Simulation summary

G0W0's levels and their symmetry (from r²SCAN, with HSE06's spin-orbit coupling) gives Bi₂Pb₃Se₆ (space group R-3m) (start: r²SCAN) an energy margin of the topological classification (G0W0) of 0.13 eV and an E_inv (G0W0, negative for inverted bands) of 0.13 eV.

G₀W₀@HSE06 with spin-orbit coupling predicts that Bi₂SeTe₂ (space group R-3m) (start: HSE06) has an energy margin of the topological classification (G0W0) of 0.55 eV and an E_inv (G0W0, negative for inverted bands) of -0.55 eV.

G₀W₀@HSE06 with spin-orbit coupling gives BaBiFSe₂ (space group P4/nmm) (start: HSE06) an energy margin of the topological classification (G0W0) of 3.62 eV and an E_inv (G0W0, negative for inverted bands) of 3.62 eV.

G0W0's levels and their symmetry (from r²SCAN, with HSE06's spin-orbit coupling) gives PtS-type OPt (start: r²SCAN) an energy margin of the topological classification (G0W0) of 0.35 eV and an E_inv (G0W0, negative for inverted bands) of 0.35 eV.

G₀W₀@HSE06 with spin-orbit coupling predicts that BSeW (space group R-3m) (start: HSE06) has an energy margin of the topological classification (G0W0) of 0.78 eV and an E_inv (G0W0, negative for inverted bands) of 0.78 eV.

G₀W₀@HSE06 with spin-orbit coupling gives N₃SrTa₂ (space group P6₃/mcm) an energy margin of the topological classification (G0W0) of 0.81 eV.

G₀W₀@HSE06 with spin-orbit coupling predicts that CdIn2GeAs4 (space group I-4) (start: HSE06) has an energy margin of the topological classification (G0W0) of 0.25 eV and an E_inv (G0W0, negative for inverted bands) of 0.25 eV.